Calculated properties

Task: estimate the r²SCAN+rVV10 result for CF2 over fluorinated c-In2O3(111) (bixbyite, 10.1 F per nm²) (adsorbed as the whole molecule, 0.56 per square nanometre) (remark: electrons probably enter the slab's conduction band, so it's sensitive to the cell and method; a lower structure may have been missed; one of several forms of this termination).
Answer: nonlocal dispersion component of E_ads -0.20 eV, zero-point vibrational energy difference upon adsorption 0.16 eV and highest-frequency harmonic mode of the adsorbate 1244 cm-1

Task: estimate the HSE06 on r²SCAN geometries result for a Ga atom (bonded to 4 O at 1.82 to 1.85 Å) in non-crystalline In–Ga–Zn oxide with [In]:[Ga]:[Zn] = 2:3:1 (non-defective cell, melt-quench realization 5) (remark: such values missed their lab check; a learned potential made the glass).
Answer: NQCC C_Q for Ga-71 11.2 MHz

Task: estimate the LAK on r²SCAN geometries result for an O atom (neighbours Ga at 1.84 Å (which has 4 O), Ga at 1.85 Å (4 O), Ga at 1.92 Å (5 O); 2.44 Å from the defect) at interstitial H (charge 0; as unbonded H; nearest metals Zn at 2.4 Å, Ga at 2.6 Å, Ga at 2.7 Å, Ga at 2.7 Å and Ga at 2.8 Å) in Ga-Zn-O in the amorphous phase (Ga:Zn at. ratio 5:1) (remark: a learned potential made the glass; this form is never the stable one in HSE06).
Answer: site-projected s spin magnetisation (PAW sphere) 0.004 electrons and atomic p spin population (PAW sphere) 0.032 electrons

Q: What does r²SCAN with a full core hole give for an O atom (neighbours Zn at 2.03 Å (which has 4 O), In at 2.10 Å (5 O), Zn at 2.17 Å (5 O), In at 2.17 Å (6 O); 3.36 Å from the defect) at an O vacancy (charge 0; the missing O was bonded to 2 In and 2 Zn; nearest metals Zn at 1.4 Å, In at 1.8 Å, Zn at 1.9 Å, In at 2.5 Å and In at 3.5 Å) in amorphous In-Ga-Zn oxide (In:Ga:Zn = 2:1:3) (1 eV broadening, energy scale calibrated to ZnO's measured peak) (remark: not checked against measurements; a learned potential made the glass)?
A: The O K-edge absorption intensity at the top of peak 1 of 2 (as a cross section) is 0.93 Mb and the O K-edge absorption cross section at the 2nd of 2 peaks is 0.70 Mb.

Task: estimate the HSE06 on r²SCAN geometries result for an O atom (bonded to 4 Zn at 1.96 to 2.03 Å) in Ga-Zn-O in the amorphous phase (Ga:Zn at. ratio 1:2) (non-defective cell, melt-quench realization 7) (remark: such values missed their lab check; a learned potential made the glass).
Answer: C_Q (e²qQ/h) of ¹⁷O 5.36 MHz

Q: What does HSE06 on r²SCAN geometries give for a Ga atom (bonded to 4 O; to 5 O without the defect; 3.62 Å from the defect) at interstitial H (charge -1; as H on metal; nearest metals Ga at 1.6 Å, Ga at 1.8 Å, Ga at 3.3 Å, Ga at 3.3 Å and Ga at 3.4 Å) in Ga2O3 in the amorphous phase (remark: such values missed their lab check; a learned potential made the glass; usually not the lowest form at this charge)?
A: The NQCC C_Q for Ga-71 is -25.2 MHz.

Q: What does r²SCAN+rVV10 give for the reaction O-H* + InMe3 → O-InMe2* + CH4 (first ligand exchange) on hydroxylated wurtzite ZnO(10-10), with 3.0 terminal OH, 3.0 bridging OH and 3.0 H2O per nm² (1.34 nm² cell) (remark: this method missed its lab check on barriers)?
A: The energy of the transition state above the separated reactants is -0.49 eV and the backward barrier from the adsorbed products is 1.91 eV.

Q: What does r²SCAN give for Mo migration by the interstitial mechanism in TiSi2 [Cmcm] (axes a < c < b)?
A: The local magnetic moment on Mo in the transition state is 0 μB, the relaxation volume ΔV_rel at the transition state is 27.9 Å3, the d_min(Mo-Si) at the TS is 2.32 Å and the d_min(Mo-Ti) at the TS is 2.63 Å.

Task: estimate the GGA-PBEsol result for S at the fcc Au Σ5 (310)[001] symmetric tilt GB (one impurity atom per 0.54 nm²) (remark: only its sign in r2SCAN was checked against measurements).
Answer: solute-induced change in the work of separation per solute atom in the Rice-Wang model, lowest-energy site on either fracture surface (negative = embrittling) -1.31 eV

Q: What does PBE0-D3(BJ)//ωB97X-D3(BJ) give for the gas-phase oxidative addition Ir(MeCp) + SiHCl3 → IrH(SiCl3)(MeCp) (remark: the same calculation in ωB97M-V missed its lab check on transition metals' reaction enthalpies; strong spin-orbit coupling is left out; an atom bridges the metal and another atom in the product)?
A: The ΔH of reaction at 298 K is -366.2 kJ mol⁻¹.

Q: What does PW6B95-D3(BJ)//ωB97X-D3(BJ) give for an intermediate of the gas-phase ligand exchange Sc(Me-amd)3 + BH3 → ScH(Me-amd)2 + BH2N(C(CH3)(NCH3))(CH3) (singlet, with both the old and the new bonds; Me-amd: N,N'-dimethylacetamidinate) (remark: not checked against measurements)?
A: The ΔH(298 K) relative to separated reactants is -199.8 kJ mol⁻¹.

Task: estimate the harmonic transition-state theory on optB88-vdW//rev-vdW-DF2 result for the reaction Ir(MeCp)(chd)* → Ir(chd)* + (MeCp)* on Ir(111) precovered with 7.4 O per nm² (1.61 nm² cell, chd: 1,3-cyclohexadiene) (remark: the same calculation in rev-vdW-DF2 missed its lab check on clean surfaces' barriers; the path may rise further; any barrier to entering the layer is left out; only an estimate, as no saddle converged; may be too fast, as any rise to the separated fragments isn't counted).
Answer: log₁₀ of the reaction probability per gas-surface collision at 300 °C, without blocking by the layer -1.9